First-principles data

[DFT-HSE06] Ca2LaGeN (P4/mmm, tetragonal): average DOS within approximately ±0.4 eV of the Fermi level = 0.041 states/eV per atom
[DFT-r2SCAN] Mg4NiPdAl2 (P-3m1, trigonal), periodic 2/2 multilayer (remark: doubtful: the k-mesh, or the interpolation on it, may be too coarse): average DOS within approximately ±0.4 eV of the Fermi level = 0.316 states/eV per atom
[WC] Rh6FeIr (P-6m2, hexagonal), periodic 1/1 multilayer: average DOS within approximately ±0.4 eV of the Fermi level = 1.221 states/eV per atom, spin polarisation near the Fermi level = 12.50 %, maximum spin magnetic moment on a single atom = 3.102 μB
[AM05] hcp Lu: average DOS within approximately ±0.4 eV of the Fermi level = 1.527 states/eV per atom